HSE06 on r2SCAN+rVV10 geometries gives the tetragonal polymorph of Hf₀.₅Zr₀.₅O₂ (P42/nmc) with silicon replacing 6.25% of the host cations (Hf₁₅Zr₁₅Si₂O₆₄ SQS supercell, one configuration, matched to the polar phase's (001) plane at +2% biaxial strain, own lowest-energy orientation) (remark: the same calculation in r2SCAN+rVV10 missed its lab check; the tetragonal cell is distorted, and is tetragonal only on average) an energy relative to the monoclinic film of 52.8 meV per formula unit.